Simulation summary

[DFT (r2SCAN)] LiYS2 (space group R-3m): modulus of rigidity (G) = 31 GPa, Young modulus = 77 GPa
[DFT (r2SCAN)] Ca3NdNi4 (space group No. 6): V/N = 21.8 A^3/atom
[DFT-PBE] La2Sb(110) (space group No. 139): surface energy per unit area = 0.77 J/m2
[rev-vdW-DF2] KCa2CuCl6 (space group No. 146): V/N = 26.7 A^3/atom
[PBEsol] Si: the Si(001) surface with 4 Ge added, structure 7cc7fa: total energy change from the initial state = -2.21 eV
[DFT-PBE] RbBaNi4As4 (space group No. 123): formation energy = -0.52 eV per atom
[r2SCAN+rVV10] LiLa2Th2Te5 (space group No. 166): theoretical density = 7.28 g/cm³, energy above the convex hull of competing phases = 60 meV atom⁻¹, cohesive energy = 5.00 eV per atom, DOS at EF = 0.73 per eV per atom
[DFT (r2SCAN)] Mn4Ni5Sb4 (space group R3m): net magnetic moment μ = 1.28 μB per atom